{"compound": "(0001) surface of β-Si3N4 covered with 6.0 F/nm² and 6.0 NH/nm²", "system": "ligand transfer F* + SiCl3(CH3) → Cl* + SiFCl2(CH3), which hands Cl to a top Si atom (originally bonded to 3 N and 1 F), 1.50 nm² surface cell", "method": "r²SCAN+rVV10", "remark": "not checked against measurements", "pre-reaction adsorption energy, negative for a bound state [eV]": -0.42, "reaction energy at infinite separation of both reactants and products [eV]": 0.14, "ΔE from separated reactants to adsorbed products, prior to desorption [eV]": -0.34, "product desorption energy [eV]": 0.48}
{"compound": "(101) surface of α-cristobalite SiO2 with a single-silanol density of 4.9 nm⁻²", "system": "etch step (*CH2)(*O)2SiF + CH3F(g) → (*CH2)(*O)SiF2 + *OCH3 (CH3F breaking the Si-O back bond; CH2 in place of one of the site's O neighbours), 1.63 nm² surface cell", "method": "HSE06-D3(BJ)//r²SCAN+rVV10 with a ωB97M-V cluster correction", "remark": "not checked against measurements", "pre-reaction adsorption energy (negative = favorable) [eV]": -0.40, "ΔE_rxn from isolated reactants to product [eV]": 0.88}
{"compound": "otherwise H-covered Ge(110)", "system": "reaction AlCl3(g) → AlCl2* + Cl* (dissociative adsorption) at two bonded surface atoms (bare Ge and bare Ge), 1.36 nm² cell", "method": "r²SCAN+rVV10", "remark": "not checked against measurements", "adsorption energy prior to reaction, negative for binding [eV]": -1.59, "energy of reaction, from isolated reactants to product [eV]": -1.34}
{"compound": "hydroxylated α-Al2O3(0001) surface (15.3 bridging OH nm⁻²)", "system": "reaction Co(CO)3(NO) → Co(CO)2(NO)* + CO (neutral ligand's displacement), 1.37 nm² surface cell", "method": "r²SCAN+rVV10", "remark": "not checked against measurements", "adsorption energy prior to reaction, negative for binding [eV]": -0.51, "E_rxn (separated products vs. separated reactants) [eV]": 0.50, "reaction energy at the most stable site found, from separated reactants to separated products [eV]": 0.45, "energy of the adsorbed products relative to the separated reactants, before desorption [eV]": 0.26, "desorption energy of the gaseous product [eV]": 0.24}